DFT results

Li2Pd2Cu (space group I4/mmm)
functional: r2SCAN
bulk modulus: 62 GPa